Simulation summary

When tetragonal Cs4Sn3Br10 [I4/mmm, tetragonal] is calculated with r²SCAN+rVV10, the electron density of states mass is 0.73 m_e, the effective density of conduction states at 300 K is 1.6e+19 per cm³, the distance to the next conduction band is 0.00 eV, the hole mass is 0.14 m_e, the hole density of states mass is 0.32 m_e and the effective density of valence states at 300 K is 4.5e+18 per cm³.

When monoclinic Y2CuPdO6 [P2_1/c, monoclinic] is calculated with r2SCAN, the electron density of states mass is 4.0 m_e, the effective density of conduction states at 300 K is 2e+20 per cm³, the distance to the next conduction band of its spin is 0.00 eV, the distance to the conduction bottom of the other spin is 0.93 eV, the hole mass is 1.1 m_e and the hole density of states mass is 2.1 m_e.

When C14H17N3O4 [P-1] is calculated with r²SCAN+rVV10, the electron density of states mass is 6.5 m_e, the effective density of conduction states at 300 K is 4.1e+20 per cm³, the distance to the next conduction band is 0.10 eV, the hole mass is 30 m_e, the hole density of states mass is 13 m_e and the effective density of valence states at 300 K is 1.2e+21 per cm³.

When Cu3Nb2O8 [P-1] is calculated with r2SCAN, the electron density of states mass is 4.4 m_e, the effective density of conduction states at 300 K is 2.4e+20 per cm³, the distance to the next conduction band of its spin is 0.22 eV, the hole mass is 6.5 m_e, the hole density of states mass is 9.6 m_e and the effective density of valence states at 300 K is 7.5e+20 per cm³.

When triclinic LaCuW2O8 [P-1, triclinic] is calculated with r2SCAN, the electron density of states mass is 3.0 m_e, the effective density of conduction states at 300 K is 1.3e+20 per cm³, the distance to the next conduction band is 0.50 eV, the hole mass is 4.6 m_e, the hole density of states mass is 4.6 m_e and the effective density of valence states at 300 K is 2.5e+20 per cm³.

When tetragonal Hf2ZrNi4Bi2Sb2 [I-42m, tetragonal] is calculated with r2SCAN, the electron density of states mass is 0.94 m_e, the effective density of conduction states at 300 K is 2.3e+19 per cm³, the distance to the next conduction band is 0.04 eV, the hole mass is 0.56 m_e, the hole density of states mass is 1.7 m_e and the effective density of valence states at 300 K is 5.4e+19 per cm³.

When Na2Sc2PaS6 [C2/m] is calculated with r2SCAN, the electron density of states mass is 1.8 m_e, the effective density of conduction states at 300 K is 5.8e+19 per cm³, the distance to the next conduction band of its spin is 0.11 eV, the distance to the conduction bottom of the other spin is 0.09 eV, the hole mass is 25 m_e and the hole density of states mass is 9.4 m_e.

When rhombohedral CaEuNCl [R3m, rhombohedral] is calculated with r2SCAN, the electron density of states mass is 1.2 m_e, the effective density of conduction states at 300 K is 3.3e+19 per cm³, the distance to the next conduction band of its spin is 2.05 eV, the distance to the conduction bottom of the other spin is 0.26 eV, the hole density of states mass is 36 m_e and the effective density of valence states at 300 K is 5.4e+21 per cm³.

We ran r2SCAN on wurtzite beryllium sulphide and found that its electron density of states mass is 0.68 m_e, its effective density of conduction states at 300 K is 1.4e+19 per cm³, its distance to the next conduction band is 4.16 eV, its hole mass is 0.97 m_e, its hole density of states mass is 1.6 m_e and its effective density of valence states at 300 K is 5e+19 per cm³.

We ran r²SCAN+U+rVV10 on KNiFe2Br8 [P1] and found that its electron density of states mass is 8.2 m_e, its effective density of conduction states at 300 K is 5.9e+20 per cm³, its distance to the next conduction band of its spin is 0.06 eV, its distance to the conduction bottom of the other spin is 0.95 eV, its hole mass is 8.8 m_e and its hole density of states mass is 7.3 m_e.

When triclinic C20H15BrN2OS [P-1, triclinic] is calculated with r²SCAN+rVV10, the electron density of states mass is 10 m_e, the effective density of conduction states at 300 K is 7.9e+20 per cm³, the distance to the next conduction band is 0.02 eV, the hole mass is 38 m_e, the hole density of states mass is 10 m_e and the effective density of valence states at 300 K is 8.1e+20 per cm³.

We ran r²SCAN+rVV10 on KPt2Te3 [R-3m] and found that its electron density of states mass is 0.55 m_e, its effective density of conduction states at 300 K is 1e+19 per cm³, its distance to the next conduction band is 0.23 eV, its hole mass is 0.55 m_e, its hole density of states mass is 2.4 m_e and its effective density of valence states at 300 K is 9.4e+19 per cm³.

When orthorhombic strontium tungstate [Cmc2_1, orthorhombic] is calculated with r2SCAN, the electron density of states mass is 1.4 m_e, the effective density of conduction states at 300 K is 4.1e+19 per cm³, the distance to the next conduction band is 0.00 eV, the hole mass is 3.6 m_e, the hole density of states mass is 12 m_e and the effective density of valence states at 300 K is 1e+21 per cm³.

When C12H10Br2N2Zn [P-1] is calculated with r²SCAN+rVV10, the electron density of states mass is 3.3 m_e, the effective density of conduction states at 300 K is 1.5e+20 per cm³, the distance to the next conduction band is 0.10 eV, the hole mass is 3.1 m_e, the hole density of states mass is 4.3 m_e and the effective density of valence states at 300 K is 2.2e+20 per cm³.

We ran r2SCAN on rhombohedral potassium iodate [R3c, rhombohedral] and found that its electron density of states mass is 1.2 m_e, its effective density of conduction states at 300 K is 3.2e+19 per cm³, its distance to the next conduction band is 0.00 eV, its hole mass is 1.2 m_e, its hole density of states mass is 1.1 m_e and its effective density of valence states at 300 K is 2.9e+19 per cm³.

We ran r²SCAN+rVV10 on triclinic Ag5CdCl12 [P-1, triclinic] and found that its electron density of states mass is 13 m_e, its effective density of conduction states at 300 K is 1.1e+21 per cm³, its distance to the next conduction band of its spin is 0.04 eV, its hole mass is 16 m_e, its hole mass within layers is 13 m_e and its hole density of states mass is 11 m_e.

We ran r²SCAN+rVV10 on PbIn2NpBr8 [P2/m] and found that its electron density of states mass is 6.6 m_e, its effective density of conduction states at 300 K is 4.3e+20 per cm³, its distance to the next conduction band of its spin is 0.00 eV, its hole mass is 1.2 m_e, its hole density of states mass is 1.5 m_e and its effective density of valence states at 300 K is 4.7e+19 per cm³.

We ran r²SCAN+U on triclinic MgMn5O9F [P1, triclinic] and found that its electron density of states mass is 2.2 m_e, its effective density of conduction states at 300 K is 7.9e+19 per cm³, its distance to the next conduction band of its spin is 0.15 eV, its distance to the conduction bottom of the other spin is 0.48 eV, its hole mass is 16 m_e and its hole density of states mass is 16 m_e.

When orthorhombic YMgInSe3 [Cmcm, orthorhombic] is calculated with r²SCAN+rVV10, the electron density of states mass is 1.7 m_e, the effective density of conduction states at 300 K is 5.4e+19 per cm³, the distance to the next conduction band is 0.00 eV, the hole mass is 0.88 m_e, the hole density of states mass is 1.2 m_e and the effective density of valence states at 300 K is 3.3e+19 per cm³.

When HfNb3O6 [R-3] is calculated with r2SCAN, the electron density of states mass is 11 m_e, the effective density of conduction states at 300 K is 8.7e+20 per cm³, the distance to the next conduction band is 0.78 eV, the hole mass is 2.8 m_e, the hole density of states mass is 3.0 m_e and the effective density of valence states at 300 K is 1.3e+20 per cm³.

When tetragonal EuCuSF [P4/nmm, tetragonal] is calculated with r2SCAN, the electron density of states mass is 0.21 m_e, the effective density of conduction states at 300 K is 2.3e+18 per cm³, the distance to the next conduction band of its spin is 0.35 eV, the distance to the conduction bottom of the other spin is 0.38 eV, the hole density of states mass is 42 m_e and the effective density of valence states at 300 K is 6.9e+21 per cm³.

When triclinic C11H24N2O4 [P1, triclinic] is calculated with r²SCAN+rVV10, the electron density of states mass is 9.6 m_e, the effective density of conduction states at 300 K is 7.5e+20 per cm³, the distance to the next conduction band is 0.12 eV, the hole mass is 5.1 m_e, the hole density of states mass is 11 m_e and the effective density of valence states at 300 K is 9.2e+20 per cm³.

When triclinic SrCr(PO4)2 [P-1, triclinic] is calculated with r²SCAN+U, the electron density of states mass is 11 m_e, the effective density of conduction states at 300 K is 8.9e+20 per cm³, the distance to the next conduction band of its spin is 0.06 eV, the distance to the conduction bottom of the other spin is 1.91 eV, the hole mass is 4.4 m_e and the hole density of states mass is 3.6 m_e.

We ran r²SCAN+rVV10 on tetragonal Sr8P5H [I-4, tetragonal] and found that its electron density of states mass is 3.1 m_e, its effective density of conduction states at 300 K is 1.4e+20 per cm³, its distance to the next conduction band is 0.22 eV, its hole mass is 1.2 m_e, its hole density of states mass is 2.9 m_e and its effective density of valence states at 300 K is 1.2e+20 per cm³.